DFT results

At the HSE06 level, Li<sub>2</sub>BaCd<sub>2</sub>Ge<sub>2</sub> (R-3m, no. 166) shows a computed band-gap energy of 0.0 eV. According to HSE06, KH<sub>2</sub>ClF<sub>6</sub> (C2/m, no. 12) has a computed band-gap energy of 5.9 eV. According to HSE06, KBiF4 (P21/m) has a computed band-gap energy of 6.2 eV. At the r2SCAN level, CaZnF<sub>4</sub> (I4/mcm, no. 140) shows a computed band-gap energy of 5.3 eV. According to HSE06, MgBe2Cl6 (C2) has a computed band-gap energy of 7.2 eV. At the r2SCAN level, NaCaBN<sub>2</sub> (I4mm, no. 107) shows a computed band-gap energy of 2.5 eV. According to HSE06, hexagonal perovskite Ba<sub>5</sub>Ta<sub>4</sub>O<sub>15</sub> has a computed band-gap energy of 4.5 eV. In the lab, it shows a band gap of 3.9 eV (layered perovskite type, powder). At the HSE06 level, MgSeO<sub>3</sub> (Pnma, no. 62) shows a computed band-gap energy of 5.6 eV.